DFT results

When tetragonal CoNa₅O₂Se in P4/mmm is calculated with r²SCAN, the field gradient Vzz (Co) is 6.42 ×10²¹ V/m², the field gradient's asymmetry (Co) is 0.00, the quadrupole coupling size (Co) is 65.2 MHz, the highest NQR line (Co) is 14.0 MHz, the field gradient Vzz (O) is 0.51 ×10²¹ V/m² and the field gradient's asymmetry (O) is 0.00.
When orthorhombic BiTi₂ in Cmcm is calculated with r²SCAN, the field gradient Vzz (Bi) is -7.80 ×10²¹ V/m², the field gradient's asymmetry (Bi) is 0.49, the quadrupole coupling size (Bi) is 79.6 MHz and the highest NQR line (Bi) is 13.0 MHz.
When AgPdRhF6 in P42nm is calculated with r²SCAN, the field gradient Vzz (Ag) is 1.49 ×10²¹ V/m², the field gradient's asymmetry (Ag) is 0.04, the field gradient Vzz (Rh) is 4.02 ×10²¹ V/m² and the field gradient's asymmetry (Rh) is 0.20.
We ran r²SCAN on tetragonal Pt₆RhSc in P4/mmm and found that its field gradient Vzz (Sc) is -0.65 ×10²¹ V/m², its field gradient's asymmetry (Sc) is 0.00, its quadrupole coupling size (Sc) is 3.44 MHz, its highest NQR line (Sc) is 0.737 MHz, its field gradient Vzz (Rh) is 2.23 ×10²¹ V/m² and its field gradient's asymmetry (Rh) is 0.00.
When orthorhombic Fe₂O₆SrY in Pmn2₁ is calculated with r²SCAN+U, the field gradient Vzz (Fe) is -1.47 ×10²¹ V/m² and the field gradient's asymmetry (Fe) is 0.26.
When Na6WP4 in P63mc is calculated with r²SCAN, the field gradient Vzz (W) is 0.98 ×10²¹ V/m² and the field gradient's asymmetry (W) is 0.00.
When monoclinic C₈H₁₃NO₆ in P2₁ is calculated with r²SCAN+rVV10, the field gradient Vzz (N) is -3.34 ×10²¹ V/m², the field gradient's asymmetry (N) is 0.05, the quadrupole coupling size (N) is 1.65 MHz and the highest NQR line (N) is 1.26 MHz.
When monoclinic I₆PaTl in C2/m is calculated with r²SCAN+rVV10, the field gradient Vzz (Tl) is -6.34 ×10²¹ V/m², the field gradient's asymmetry (Tl) is 0.85, the field gradient Vzz (Pa) is 1.39 ×10²¹ V/m² and the field gradient's asymmetry (Pa) is 0.14.
When monoclinic ordered K₀.₅Na₀.₅AsO₃ in C2/c is calculated with r²SCAN, the field gradient Vzz (K) is 1.20 ×10²¹ V/m², the field gradient's asymmetry (K) is 0.49, the quadrupole coupling size (K) is 1.75 MHz, the highest NQR line (K) is 0.909 MHz, the field gradient Vzz (Na) is -1.84 ×10²¹ V/m² and the field gradient's asymmetry (Na) is 0.20.
We ran r²SCAN on YAgHfS4 in Imma and found that its field gradient Vzz (Ag) is 0.90 ×10²¹ V/m², its field gradient's asymmetry (Ag) is 0.18, its field gradient Vzz (Y) is 3.49 ×10²¹ V/m², its field gradient's asymmetry (Y) is 0.90, its field gradient Vzz (Hf) is -9.08 ×10²¹ V/m² and its field gradient's asymmetry (Hf) is 0.23.
We ran r²SCAN on hexagonal Co₃Ta₄ in P6/mmm and found that its field gradient Vzz (Co) is -7.34 ×10²¹ V/m², its field gradient's asymmetry (Co) is 0.19, its quadrupole coupling size (Co) is 74.6 MHz and its highest NQR line (Co) is 15.9 MHz.
We ran r²SCAN on tetragonal N₂SrZr in I4̄2d and found that its field gradient Vzz (Sr) is 9.07 ×10²¹ V/m², its field gradient's asymmetry (Sr) is 0.00, its quadrupole coupling size (Sr) is 66.9 MHz, its highest NQR line (Sr) is 11.2 MHz, its field gradient Vzz (Zr) is 8.33 ×10²¹ V/m² and its field gradient's asymmetry (Zr) is 0.00.